DFT results

DFT (r2SCAN) gives MnWF5 [I-4] a magnetization μ_0M (r2SCAN) of 0.00 T.